Computed values

## K5Au4O8F (space group P4/m)
r²SCAN results
B0: 50 GPa

## MgBe₄CN₂ (space group R3̄m, rhombohedral)
GGA-PBE results
B0: 188 GPa

## PbB₆O₄N₄ (space group C2, monoclinic)
r²SCAN results
B0: 86 GPa

## K₂PtBi₂ (space group Cmcm, orthorhombic)
r2SCAN+rVV10 results
B0: 19 GPa

## Ti₄Nb₃Ga (space group R3̄m, rhombohedral)
GGA-PBE results
B0: 130 GPa

## NiCoAl₂O₆ (space group R3, rhombohedral)
r2SCAN+U results
B0: 228 GPa

## LaCoNiB₂ (space group I4̄m2, tetragonal)
r²SCAN results
B0: 142 GPa

## molybdenum dichloride dioxide (space group Fmm2, orthorhombic)
r2SCAN+rVV10 results
B0: 25 GPa

## CuPt-ordered InSb₀.₅As₀.₅
r²SCAN results
B0: 49 GPa

## RuIrZn₂ (space group R3̄m, rhombohedral)
r²SCAN results
B0: 212 GPa

## Lu₃NiPd₂Ga₃ (space group P6̄2m, hexagonal)
r²SCAN results
B0: 112 GPa

## K₂NiO₂ (space group Cmmm, orthorhombic), NSP calculation
r2SCAN+rVV10 results
B0: 73 GPa

## MgAlO(PO4) (space group C2/c)
r²SCAN results
B0: 164 GPa

## NaCuMn₂O₆ (space group Cm, monoclinic)
r2SCAN+rVV10 results
B0: 76 GPa

## YZrAsSe (space group R3m)
r²SCAN results
B0: 92 GPa

## Ra₂HgBi₂ (space group Ibam, orthorhombic)
r2SCAN+rVV10 results
B0: 30 GPa

## SrCaBi (space group I4/mmm)
r²SCAN results
B0: 32 GPa

## orthorhombic stannous fluoride
r2SCAN+rVV10 results
B0: 20 GPa
observed: SnF2 (monoclinic, C2/c): bulk modulus 17.19 GPa (single crystal, 293 K, adiabatic, Hill average of single-crystal constants, ultrasonic pulse)

## CuAl2-type dichromium boride
GGA-PBE results
B0: 294 GPa

## Cr3FeB2 (space group Fdd2), no spin
GGA-PBE results
B0: 301 GPa

## Re₃SbS₃ (space group R3̄, rhombohedral)
r²SCAN results
B0: 64 GPa

## rubidium metavanadate (space group Pbcm, orthorhombic)
r2SCAN+rVV10 results
B0: 34 GPa
observed: bulk modulus 42.9 GPa (single crystal, isothermal, linear P-V fit, single-crystal XRD)

## vanadyl phosphate (space group P1̄, triclinic)
r2SCAN+rVV10 results
B0: 60 GPa

## SrVMnB₆ (space group Imm2, orthorhombic), NSP calculation
r²SCAN results
B0: 210 GPa

## TbNiGa (space group Pnma)
GGA-PBE results
B0: 91 GPa

## TmIr₂B₂ (space group Fddd, orthorhombic)
GGA-PBE results
B0: 200 GPa

## Pt₂ZrS₄ (space group I4₁/a, tetragonal)
r²SCAN results
B0: 127 GPa

## K₂TaSbO₆ (space group Fm3̄m, cubic)
GGA-PBE results
B0: 166 GPa

## Eu2ZnSi3 (space group P6/mmm)
r²SCAN results
B0: 68 GPa

## TlCuO₂ (space group Cmcm, orthorhombic)
r²SCAN results
B0: 34 GPa

## Na₂MgNi₆O₁₄ (space group C2, monoclinic)
r2SCAN+rVV10 results
B0: 85 GPa

## Nb₄ReOs₃ (space group Im3̄m, cubic)
GGA-PBE results
B0: 268 GPa